Cu2Sb-type Mn2As; DFT (PBE); magnetic moment 1.66 μB/atom
Na4MnNiCl8 in P2/m; WC+U; magnetic moment 0.50 μB/atom
Ag2 Co1 Cu2 Rh3 in #1; DFT-LDA; magnetic moment 0.31 μB/atom
(010) Co2 Fe3 Ni1 surface in #65, 17.5 Å thick film; RPBE; magnetic moment 2.12 μB/atom
Fe1 Ge1 Rh1 in #189; DFT (PBEsol); magnetic moment 0.96 μB/atom
ZnO, (110) film, about 10 Å thick, with Ni for the outermost Zn; PBE+U; magnetic moment 0.33 μB/atom
CdCl2-type CoCl2 in R-3m, sheet, 1 layer; r²SCAN+rVV10; magnetic moment 1.00 μB/atom
O4 Pt1 Ru1 in #65; DFT (PBE); magnetic moment 0.09 μB/atom
HfFe6Ge6 in P6/mmm; DFT (PBEsol) (remark: not the ground state); magnetic moment 0.59 μB/atom
(10-10) Ni1 Pt1 surface in #166, 3.8 Å thick film; DFT (PBEsol); magnetic moment 0.51 μB/atom
Fe1 Pt1, (110)-oriented film, ~8 Å thick; vdW-DF-cx; magnetic moment 1.70 μB/atom
rock-salt MnO in Fm-3m, (001) surface, 13.3 Å film; DFT (PBEsol) (remark: not the ground state); magnetic moment 2.41 μB/atom
Ge2 O8 Ru1 Ti1 in #44; DFT (r2SCAN); magnetic moment 0.17 μB/atom
TiVO4 in I-4m2; DFT (PBE); magnetic moment 0.16 μB/atom
Se1 V1 in #194; HSE03 (remark: not the ground state); magnetic moment 1.46 μB/atom
ordered Fe2Co3Al0.5Ga0.5 in #139; DFT (r2SCAN); magnetic moment 1.70 μB/atom